crystal; space group; system; theory; average nearest-neighbor distance [Å]; avg. 1NN shell distance (K site) [Å]
K5Sr2Bi3; I4/mmm; fixed Rb5Sr2Bi3 cell; r2SCAN; 3.701; 4.021